Computed values

PBE+U run on BaSr2Mn6O12 in P3 finished: volume = 12.2 Å³/atom
PBEsol run on Cs2MoCl6 (cesium hexachloromolybdate(IV)) in Fm-3m finished: density = 3.613 g/cm³, mean distance to the nearest neighbour = 2.647 Å, lattice constant a = 10.18 Å, mean distance from the Mo site to its 6 nearest neighbours = 2.373 Å; vs experiment: a = 10.27 Å (K2PtCl6 type, X-ray powder diffraction)